Computed values

Within r2SCAN meta-GGA, Laves phase Mg$_{2}$Cu$_{3}$Si is found to have a width of the hyperbolic range of photon energy of 0.00 eV, a chroma C* of 5, a lightness L* of 83, a redness a* of -4, a yellowness b* of -2 and a least plasma energy over polarisations of 4.61 eV.

Within r2SCAN meta-GGA, Y$_{2}$CuSi$_{3}$ (P6/mmm, no. 191) is found to have a width of the hyperbolic range of photon energy of 0.00 eV, a chroma C* of 12, a lightness L* of 79, a redness a* of -3, a yellowness b* of 12 and a least plasma energy over polarisations of 3.03 eV.

Within r2SCAN meta-GGA, LiLu2Ir (Fm-3m) is found to have a width of the hyperbolic range of photon energy of 0.00 eV, a chroma C* of 0.00, a lightness L* of 67, a redness a* of 0.00, a yellowness b* of 0.00 and a least plasma energy over polarisations of 4.37 eV.

Within r2SCAN meta-GGA, pilsenite (Bi4Te3) (R-3m) is found to have a width of the hyperbolic range of photon energy of 0.00 eV, a chroma C* of 2, a lightness L* of 91, a redness a* of -1, a yellowness b* of 1 and a share of sunlight that a flat surface absorbs of 29 %.

ThCo$_{2}$Si$_{2}$ (I4/mmm, no. 139) was studied in r2SCAN meta-GGA, where its width of the hyperbolic range of photon energy equals 0.00 eV, its chroma C* equals 2, its lightness L* equals 70, its redness a* equals -1, its yellowness b* equals -1 and its least plasma energy over polarisations equals 3.82 eV.

LiGaGe (P6$_{3}$mc, no. 186) was studied in r2SCAN meta-GGA, where its width of the hyperbolic range of photon energy equals 0.00 eV, its chroma C* equals 7, its lightness L* equals 79, its redness a* equals -3, its yellowness b* equals -6 and its share of sunlight that a flat surface absorbs equals 49 %.

RbIn$_{4}$ (I4/mmm, no. 139) was studied in r2SCAN meta-GGA, where its width of the hyperbolic range of photon energy equals 0.00 eV, its chroma C* equals 8, its lightness L* equals 82, its redness a* equals -4, its yellowness b* equals 7 and its least plasma energy over polarisations equals 2.82 eV.

TaS$_{2}$ (R3m, no. 160) was studied in r2SCAN meta-GGA, where its width of the hyperbolic range of photon energy equals 0.45 eV, its chroma C* equals 15, its lightness L* equals 59, its redness a* equals 8, its yellowness b* equals 13 and its least plasma energy over polarisations equals 0.63 eV.

Within r2SCAN meta-GGA, LiMgCdIn (Pmn2$_{1}$, no. 31) is found to have a width of the hyperbolic range of photon energy of 0.00 eV, a chroma C* of 5, a lightness L* of 91, a redness a* of -1, a yellowness b* of 4 and a least plasma energy over polarisations of 5.22 eV.

Within r2SCAN meta-GGA, Lu$_{2}$Pd$_{2}$In (P4/mbm, no. 127) is found to have a width of the hyperbolic range of photon energy of 0.00 eV, a chroma C* of 3, a lightness L* of 77, a redness a* of 0.00, a yellowness b* of 3 and a least plasma energy over polarisations of 3.32 eV.

Within r2SCAN meta-GGA, ordered YIn$_{0.5}$Al$_{1.5}$ (P6$_{3}$/mmc, no. 194) is found to have a width of the hyperbolic range of photon energy of 0.00 eV, a chroma C* of 2, a lightness L* of 79, a redness a* of -1, a yellowness b* of 1 and a least plasma energy over polarisations of 3.57 eV.

Ta2Si3Te (Cmcm) was studied in r²SCAN+rVV10, where its width of the hyperbolic range of photon energy equals 0.00 eV, its chroma C* equals 4, its lightness L* equals 71, its redness a* equals 4, its yellowness b* equals 1 and its least plasma energy over polarisations equals 1.64 eV.

Lu3In (Pm-3m) was studied in r2SCAN meta-GGA, where its width of the hyperbolic range of photon energy equals 0.00 eV, its chroma C* equals 13, its lightness L* equals 83, its redness a* equals 2, its yellowness b* equals 13 and its least plasma energy over polarisations equals 3.91 eV.

Within r2SCAN meta-GGA, Mg$_{6}$TiAlB$_{4}$ (P$\bar{6}$m2, no. 187) is found to have a width of the hyperbolic range of photon energy of 0.00 eV, a chroma C* of 2, a lightness L* of 91, a redness a* of 1, a yellowness b* of 1 and a least plasma energy over polarisations of 3.81 eV.

Within r2SCAN meta-GGA, AlTi$_{4}$N$_{5}$ (I4/mmm, no. 139) is found to have a width of the hyperbolic range of photon energy of 0.09 eV, a chroma C* of 54, a lightness L* of 83, a redness a* of -2, a yellowness b* of 54 and a least plasma energy over polarisations of 3.37 eV.

BaNi$_{2}$P$_{2}$ (I4/mmm, no. 139) was studied in r2SCAN meta-GGA, where its width of the hyperbolic range of photon energy equals 0.00 eV, its chroma C* equals 6, its lightness L* equals 62, its redness a* equals 6, its yellowness b* equals -1 and its least plasma energy over polarisations equals 3.11 eV.